Simulation summary

magnesium lanthanum palladium germanide MgLaPd2Ge2 (space group P-3m1), (10-10)-oriented surface, 15.0-Å-thick slab
functional: r2SCAN meta-GGA
surface energy: 1.43 J/m2